HSE06 on r²SCAN+rVV10 geometries gives vacancy-compensated Y-doped Pca2₁ Hf0.5Zr0.5O2, Y on 6.25% of cation sites and vacancies on 1.56% of O sites (polar-phase (001) in-plane lattice, ε∥ = +1%, this phase in its lowest-energy epitaxial orientation, single quasirandom Hf15Zr15Y2O63 supercell) (remark: not checked against measurements) a highest filled level relative to the polar Pca21 film's (aligned at the anions) of -0.01 eV and a lowest empty level relative to the polar Pca21 film's (aligned at the anions) of 0.02 eV. HSE06 gives a Ga dangling bond (backed by three N) with added Cl near the interface of Al2SiO5 on GaN(0001) (distance from interface 1 0.8 Å, within GaN, (0001) Ga-face in contact with Al2SiO5) (remark: one site in one model; the passivant also bonds to other atoms) a net spin moment (charge state 0) of 0.00 μB, a length of the Cl atom's shortest bond, to Ga (charge state 0) of 2.189 Å and an intrinsic atomic orbital (IAO) charge of the Cl atom (charge state 0) of -0.17 e. r²SCAN+rVV10 gives a single Mg adatom on Ru(0001) a distance to the nearest Ru atom (at its lowest site) of 2.66 Å, a height above the clean surface's outermost atom (at its lowest site) of 2.12 Å, a Bader charge (at its lowest site) of 1.23 e and a magnitude of its Hirshfeld spin moment (at its lowest site) of 0.00 μB. HSE06 on r²SCAN geometries gives an O atom (bonded to 2 In and 1 Zn at 1.96 to 2.12 Å) in low-density amorphous InGaZnO4 (5.53 g/cm³) (no defects, quench #8) (remark: such values missed their lab check; a learned potential made the glass) a quadrupole coupling C_Q of ¹⁷O of -3.98 MHz. B2GP-PLYP-D3(BJ)//ωB97X-D3(BJ) gives the reaction S2F10(g) + e⁻ → SF5⁺(g) + SF5(g) + 2e⁻ (parent molecule: disulfur decafluoride) (remark: not checked against measurements) a thermochemical threshold energy at 0 K of 11.20 eV. B3LYP-D4/C-PCM predicts that the second transition state in the aqueous cleavage of the Ge-Ge bond of Ge(GeH3)(OH)2-GeH3 (a cluster model of germanium) by H2F3⁻ (3 further explicit waters, etchant at 1 mol/L, associative path; at this point: Ge-Ge breaks) has a Ge-Ge distance (bond to the leaving group) of 3.556 Å and a magnitude of the imaginary frequency of 58 cm-1. rev-vdW-DF2//r²SCAN+rVV10 gives the reaction O-H* + AlMe3 → O-AlMe2* + CH4 (AlMe3 = trimethylaluminium) at a full inhibitor layer of acetic acid (bound by AcOH + OH* → C2H3O2* + H2O; 5.4 per nm²) on amorphous Al2O3 with 7.2 OH per nm² (1.11 nm² cell) (remark: not checked against measurements; one patch of a glass that a learned potential made; the reference layer relaxed to a lower form; the slab has a lower form) a reaction energy (from the separated reactants to the adsorbed products) of -0.07 eV and a reaction energy (from the separated reactants to the separated products) of -1.66 eV. ωB97X-D3(BJ) gives gaseous Al(SH)3 (name: tris(sulfanyl)aluminium) a Al-S distance (center to ligand) of 2.166 Å and a S-Al-S angle of 120 degrees. r²SCAN gives an In atom (bonded to 5 O; to 6 O without the defect; 2.50 Å from the defect) at an O vacancy (charge +2; the missing O was bonded to 4 In and 1 Ga; nearest metals Ga at 2.2 Å, In at 2.2 Å, In at 2.4 Å, In at 2.5 Å and In at 2.6 Å) in amorphous In-Ga oxide (In:Ga = 3:1) (remark: not checked against measurements; a learned potential made the glass; includes a lasting rearrangement of the glass; without the cell's charged background, about 0.2 eV higher per unit of positive charge; with the core hole its sign may differ) an initial-state In 1s binding-energy shift (relative to its element's mean in the defect-free film) of 0.49 eV and an initial-state In 1s binding-energy shift (relative to the same atom without the defect) of 0.29 eV. LC-ωPBE-D3(BJ)/SMD//B3LYP-D4 predicts that Ge-H bond cleavage in GeH(SiH3)2-H (a cluster model of SiGe) by F⁻ in aqueous solution (explicit solvation by 3 extra waters, 1 molar etchant, direct channel, not via an adduct) (remark: this method missed its lab check) has a Gibbs energy of the reactant complex relative to the separated reactants (25 °C) of 36.8 kJ/mol, a Gibbs energy of the transition state relative to the separated reactants (Ge-O forms, Ge-H breaks and H transfer, 25 °C) of 193.7 kJ/mol and a Gibbs energy of the product complex relative to the separated reactants (25 °C) of 63.6 kJ/mol. optB88-vdW//r²SCAN+rVV10 predicts that the reaction Hacac → acac* + H* (by O-H scission; Hacac = acetylacetone (enol)) on bare W(110) (1.13 nm² cell) (remark: not checked against measurements) has a reaction energy (from the separated reactants to the adsorbed products) of -3.76 eV. PBEsol gives the symmetric Σ19 [1-10] tilt boundary on (331) planes in CsCl-type RuAl (remark: not checked against measurements) a grain boundary energy of 1.682 J/m².